Computed values

(100) YAl3N4 surface (space group C2/m), slab thickness = 9.9 Å
functional: PBEsol
computed minimum direct band gap: 1.303 eV